Simulation summary

compound & space group & case & theory & mean distance to the nearest neighbour [Å] & distance between the film's outermost nuclei [Å] & shortest distance between two atoms [Å] \\
\hline
Si$_2$CGe & P3m1, no. 156 & (11$\bar{2}$0) surface plane, film 8.7 angstroms in thickness & PBE & 2.014 & 8.403 & 1.825 \\
ordered Hg$_{0.5}$Zn$_{0.5}$S$_{0.5}$Se$_{0.5}$ & P3m1, no. 156 & (11$\bar{2}$0) surface plane, film 8.0 angstroms in thickness & PBEsol & 2.382 & 6.975 & 2.267 \\